At the PBE level, a nanosheet of W2SeTe3 (in-plane uniaxial ε = +1.5%, ⊥ shortest lattice translation) shows a transverse in-plane strain ε_trans of -0.242 %.